a-GeO2, reaction Ge-O + NH3 → Ge-NH2 + H-O of one molecule with one Ge-O bond, one scissile bond of 1.75 Å selected for a low-lying transition state, with 4 O around the target Ge and 2 Ge around the leaving O, whose other bond is at 160° to it; transition-state theory on r²SCAN+rVV10 (remark: not checked against measurements; a learned potential made the glass; rough, as the saddle's unstable mode wasn't resolved; the product is barely a minimum; no tunnelling or back reaction); base-10 logarithm of the ZPE-inclusive rate prefactor in s⁻¹ at 900 °C: 12.8
silicon-rich hydrogenated amorphous silicon nitride (SiN:H) with 13% H (modelled as Si52N56H16), reaction Si-Si + NH3 → Si-NH2 + H-Si of one molecule with one Si-Si bond, at one 2.43 Å bond picked for a low transition state, with the attacked Si bonded to 3 N and 1 Si, and the leaving Si to 1 H, 2 N and 1 Si at angles of 106°, 110° and 117° to the bond; transition-state theory on r²SCAN+rVV10 (remark: not checked against measurements; the glass is a bond-switching model; other bonds change too; the highest of 2 saddles; leaves out any barrier to the bond's final parting; a higher saddle may lie on the way; no tunnelling or back reaction); base-10 logarithm of the ZPE-inclusive rate prefactor in s⁻¹ at 25 °C: 14.6; log10 rate coefficient (s⁻¹, molecule already at the bond, 400 °C): 1.7; log10 of the number of reactions per bond per second at 400 °C when equilibrated with the gas at 1 bar: -3.5; base-10 logarithm of the ZPE-inclusive rate prefactor in s⁻¹ at 400 °C: 13.3; log10 rate coefficient (s⁻¹, molecule already at the bond, 900 °C): 6.3; log10 of the number of reactions per bond per second at 900 °C when equilibrated with the gas at 1 bar: 0.3
x = 1.75 composition of a-SiOₓ modeled by Si40O70, reaction Si-O + HCl → Si-Cl + H-O of one molecule with one Si-O bond, at one 1.64 Å bond picked for a low product, with the attacked Si bonded to 3 O and 1 Si, and the leaving O to 2 Si at an angle of 139° to the bond; transition-state theory on r²SCAN+rVV10 (remark: not checked against measurements; the glass is a bond-switching model; rough, as the saddle's unstable mode wasn't resolved; no tunnelling or back reaction); base-10 logarithm of the ZPE-inclusive rate prefactor in s⁻¹ at 900 °C: 12.3
SiO2 (amorphous, Si:OH = 6:1, model formula Si36O75H6), reaction Si-O + CH3OH → Si-OCH3 + H-O of one molecule with one Si-O bond, single typical site: bond length 1.64 Å, Si under attack with 4 O neighbors, departing O with 2 Si neighbors and a bond angle of 132°; transition-state theory on r²SCAN+rVV10 (remark: not checked against measurements; the glass is a bond-switching model; leaves out any barrier to the bond's final parting; no tunnelling or back reaction); base-10 logarithm of the ZPE-inclusive rate prefactor in s⁻¹ at 25 °C: 11.9; log10 rate coefficient (s⁻¹, molecule already at the bond, 400 °C): -4.0; base-10 logarithm of the ZPE-inclusive rate prefactor in s⁻¹ at 400 °C: 10.9; log10 rate coefficient (s⁻¹, molecule already at the bond, 900 °C): 2.1; base-10 logarithm of the ZPE-inclusive rate prefactor in s⁻¹ at 900 °C: 10.6